Bi6 S4 Sr1 (R3̄m); r2SCAN meta-GGA; modulus of rigidity (G) 15 GPa; modulus of elasticity in tension 39 GPa
Cl8 Ge1 Nb1 (Cmmm); G0W0 with the Bethe-Salpeter equation (from r²SCAN); calculated optical gap E_opt from G_0W_0 plus the Bethe-Salpeter equation 1.18 eV; lowest zero-momentum exciton energy E_X (G0W0/BSE) 1.20 eV; lowest singlet exciton binding energy based on G0W0 quasiparticle energies 1.69 eV
Ga1 In1 Te4 Tl2 (P4/nbm); r²SCAN+rVV10; modulus of rigidity (G) 16 GPa; modulus of elasticity in tension 40 GPa
ordered Ge₀.₇₅Si₀.₂₅O₂ (Cmmm); r2SCAN meta-GGA; enthalpy of formation -2.1 eV/atom
Ni1 O6 Pb2 W1 (Pnma); r²SCAN+U; enthalpy of formation -1.7 eV/atom
C9 Mg1 Si9 (101̄1) surface (P3m1); DFT (PBEsol) (remark: may be polar); specific surface energy 3.4 J/m2
ZrTiRu2Ir2Al2 (P-4m2); HSE06 hybrid DFT; enthalpy of formation -1.2 eV/atom
B8 Cr1 V1 (P2/m); r²SCAN+rVV10; density 4.19 g/cm3; E_compound − E_competing phases 77 meV/atom; E_coh 6.21 eV/atom; DOS at E_F 0.21 per eV per atom
GaGeSe (P63mc); r²SCAN+D4; V/N 24 Å³/atom
sulvanite Cu₃NbTe₄ (P4̄3m), temperature: 600, bands: hse06, carriers: electrons, doping: 19; AMSET without the carriers' screening of phonons (r²SCAN's bands fitted to HSE06's, with spin-orbit coupling); relative contribution of polar optical phonons to electron scattering in the pure crystal at 600 K 78 %; Fröhlich scattering rate for electrons in the pristine material at 600 K 23.7 per ps; AMSET n-type conductivity at 600 K for n = 10¹⁹ cm⁻³ 45 S/cm; n-type Seebeck coefficient S (10¹⁹ cm⁻³, 600 K, AMSET) -504 μV K⁻¹
L12 Fe3Pt (Pm-3m), (221) surface; r2SCAN meta-GGA; specific surface energy 2.1 J/m2
Li2Ca3Sc4O8 (P-3m1); r²SCAN, for the best-conducting or the mean polarisation (remark: above a zero of ε1 at 0.31 eV that is too damped to count); energy ħω_pl of the lowest plasma resonance (highest-conductivity or mean polarisation) 2.94 eV